Simulation summary

surface reaction CF3_ads → CF2_ads + F_ads on single-crystal Rh(100) by rev-vdW-DF2 -> d_TS(C-F), breaking bond 1.95 Å, magnitude of the TS imaginary frequency with the slab atoms held fixed 259 cm^-1, net atomic Bader charges summed over the adsorbate in the transition state -0.52 e, ΔE_ZPE‡ for the forward reaction -0.04 eV